GGA-PBEsol gives a neutral nickel-site vacancy (next to 4 Co and 8 Ni) in MnCoNi6 (No. 123) (calculated in a cell of 32 atoms) a DOS within ~0.4 eV of EF of 1.206 states/eV per atom, a spin polarization near the Fermi level of -43.19 %, a total spin moment ms of the cell of 34.67 Bohr magnetons and a largest on-site spin moment of 3.256 Bohr magnetons. r2SCAN meta-GGA gives a neutral Ta vacancy (site 1 of 2) in HfTiTa2Si8 (Pm) (24-atom cell) a DOS within ~0.4 eV of EF of 0.235 states/eV per atom. GGA-PBEsol predicts that a lead-for-platinum substitution in PtPd2 (No. 164) (dopant: Pb, 11.1%) (remark: doubtful) has a DOS within ~0.4 eV of EF of 1.387 states/eV per atom. DFT-LDA gives potassium hexabromoosmate (No. 225) (remark: doubtful: the result may have an error that comes from the set-up or the analysis) a DOS within ~0.4 eV of EF of 0.518 states/eV per atom. GGA-PBEsol predicts that Ni substituting for Pt (next to 2 Li and 10 Pt) in LiPt7 (Fm-3m) (1 in 28) has a DOS within ~0.4 eV of EF of 0.992 states/eV per atom. GGA-PBEsol gives FeAg3 (No. 221) (remark: not the ground state) a DOS within ~0.4 eV of EF of 1.246 states/eV per atom, a spin polarization near the Fermi level of -78.04 %, a largest normal-mode wavenumber at the simulation cell's Brillouin-zone center of 190.2 cm^-1, a largest on-site spin moment of 2.978 Bohr magnetons, a polarization-averaged intraband plasma energy of 6.295 eV and a ⟨ρλ⟩ (orientational average) of 8.560 10⁻¹⁶ Ω m². GGA-PBEsol predicts that TaNbMn4 (No. 216) has a DOS within ~0.4 eV of EF of 1.437 states/eV per atom, a spin polarization near the Fermi level of 2.93 % and a largest on-site spin moment of 0.427 Bohr magnetons. GGA-PBEsol gives a chlorine-for-nitrogen substitution (next to 6 Ti) in Ti3CrN4 (No. 123) (substituted fraction x = 1/16) a DOS within ~0.4 eV of EF of 0.409 states/eV per atom, a spin polarization near the Fermi level of -1.67 %, a total spin moment ms of the cell of 9.309 Bohr magnetons and a largest on-site spin moment of 1.974 Bohr magnetons. r2SCAN meta-GGA predicts that Ga2AsI (No. 8) has a DOS within ~0.4 eV of EF of 0.141 states/eV per atom. DFT-LDA predicts that LiMg2Ga (No. 225) has a DOS within ~0.4 eV of EF of 0.206 states/eV per atom. GFN1-xTB (tight binding) predicts that a neutral lithium interstitial defect in NbWS4 (No. 187) (calculated in a cell of 24 atoms) has a DOS within ~0.4 eV of EF of 0.397 states/eV per atom. optB86b-vdW gives Ga substituting for Si in NaAlSi (P4/nmm) (1 in 8) a DOS within ~0.4 eV of EF of 0.185 states/eV per atom. GGA-PBE gives a zirconium-for-tungsten substitution (site 2 of 3) in W3MoB8 (No. 156) (dopant: Zr, 8.33%) (remark: doubtful: the average over energy may be far from the value at the Fermi level itself, and can even change the other way) a DOS within ~0.4 eV of EF of 0.278 states/eV per atom. GGA-PBEsol predicts that a germanium-for-silicon substitution in MnP-type nickel monosilicide (dopant: Ge, 25%) has a DOS within ~0.4 eV of EF of 0.281 states/eV per atom. DFT-LDA predicts that a bromine-for-selenium substitution (site 1 of 4) in TaNbS2Se2 (No. 156) (dopant: Br, 8.33%) (remark: doubtful) has a DOS within ~0.4 eV of EF of 0.658 states/eV per atom. r2SCAN meta-GGA gives CdMg4SeTe4 (No. 166) a DOS within ~0.4 eV of EF of 0.052 states/eV per atom.